Computed values

Task: estimate the r2SCAN result for ZnAu2Zr (Fm-3m).
Answer: unscreened intraband plasma energy 5.53 eV, lowest bulk plasmon energy 12.72 eV, total solar absorptance of an opaque surface 43 %, visible light transmittance of a 10 nm film 29 % and average interband ε₂ between 800 and 2500 nm 25

Task: estimate the r2SCAN + SOC result for L10 VIr (P4/mmm).
Answer: orbital magnetic moment of vanadium with spins along [1 −1 0] 0.007 μ_B and orbital magnetic moment of vanadium with spins along c 0.022 μ_B

Q: What does r2SCAN+rVV10 give for Ba3Na3AsP2 (P-62m)?
A: The energy separation between the two highest valence bands is 0.24 eV.

Task: estimate the r2SCAN result for Sr2ZnReO6 (P21/c).
Answer: theoretical bandgap energy 0.1 eV

Q: What does r2SCAN give for SnInAu2La (P4/nmm)?
A: The Sn 5p PDOS at EF (states/eV/Sn atom) is 0.33.

Q: What does r2SCAN+rVV10 give for B1 plutonium monotelluride?
A: The intensity reflection coefficient at 450 nm is 23 %, the intensity reflection coefficient at 550 nm is 21 %, the intensity reflection coefficient at 633 nm is 27 % and the intensity reflection coefficient at 650 nm is 29 %.

Q: What does r2SCAN give for Ti2NiPtGa2 (P-6m2)?
A: The d ln M/d ln V is 2.26 and the modulus of hydrostatic compression is 157 GPa.

Task: estimate the r2SCAN result for Ga4Au5Cu (C2/m).
Answer: C11 136 GPa, C12 96.8 GPa, C13 102 GPa, C22 94.8 GPa, C23 80.7 GPa and C33 191 GPa